Calculated properties

DFT-r2SCAN run on ThRh₂ [P6₃/mmc, hexagonal], at 1.5 gigapascals finished: electronic density of states near the Fermi level (within about 0.2 eV) = 0.248 states/eV per atom
WC run on HfTiGe2Si2 [C2], +1.2% biaxial strain in the (001) plane finished: electronic density of states near the Fermi level (within about 0.2 eV) = 0.340 states/eV per atom
DFT-PBEsol run on Fe₂CoPd [P4/mmm, tetragonal], -1.5% equibiaxial strain in (001) finished: electronic density of states near the Fermi level (within about 0.2 eV) = 0.771 states/eV per atom, average Fermi velocity = 3.289 10⁵ m/s, spin polarization near E_F = -60.54 %, maximum local spin moment = 2.854 Bohr magnetons
DFT (LDA) run on NbOS [Cmmm, orthorhombic], at 9 gigapascals finished: electronic density of states near the Fermi level (within about 0.2 eV) = 0.514 states/eV per atom
DFT (LDA) run on HfTaC₂ [P4/mmm, tetragonal] finished: electronic density of states near the Fermi level (within about 0.2 eV) = 0.266 states/eV per atom
DFT-PBE run on AuMn [Pm3̄m, cubic] (remark: not the ground state) finished: electronic density of states near the Fermi level (within about 0.2 eV) = 0.617 states/eV per atom, average Fermi velocity = 5.948 10⁵ m/s, spin polarization near E_F = -49.13 %, maximum local spin moment = 3.771 Bohr magnetons [observed: AuMn (distorted CsCl type, P4/mmm): ordered moment 3.5 μB (for Mn)]
DFT-PBE run on B2 CoAl [Pm-3m] finished: electronic density of states near the Fermi level (within about 0.2 eV) = 0.446 states/eV per atom, average Fermi velocity = 3.130 10⁵ m/s
DFT-PBE run on PtPdSi₂ [Pmc2₁, orthorhombic] finished: electronic density of states near the Fermi level (within about 0.2 eV) = 0.254 states/eV per atom
RPBE run on SiSn [P-3m1] finished: electronic density of states near the Fermi level (within about 0.2 eV) = 0.301 states/eV per atom
r2SCAN+rVV10 run on Ni4GeSi3 [R3], +3% biaxial strain in the (10-10) plane finished: electronic density of states near the Fermi level (within about 0.2 eV) = 0.368 states/eV per atom
LAK run on Sr₂BiTaO₆ [P4/mmm, tetragonal] finished: electronic density of states near the Fermi level (within about 0.2 eV) = 0.089 states/eV per atom
DFT (LDA) run on InBNP [P3m1, trigonal] finished: electronic density of states near the Fermi level (within about 0.2 eV) = 0.221 states/eV per atom
DFT-PBEsol run on Nb₆PtAu [Pm3̄, cubic], -1.6% equibiaxial strain in (001) finished: electronic density of states near the Fermi level (within about 0.2 eV) = 1.166 states/eV per atom
DFT-r2SCAN run on hcp Cu [P63/mmc] (remark: doubtful) finished: electronic density of states near the Fermi level (within about 0.2 eV) = 0.301 states/eV per atom
RPBE run on Ti₂O₃ [R3m, rhombohedral] finished: electronic density of states near the Fermi level (within about 0.2 eV) = 0.630 states/eV per atom, spin polarization near E_F = 22.60 %, maximum local spin moment = 0.728 Bohr magnetons
DFT-PBE run on Hf₂ZrCN₂ [P3̄m1, trigonal], +2% axial strain in the [0001] direction finished: electronic density of states near the Fermi level (within about 0.2 eV) = 0.264 states/eV per atom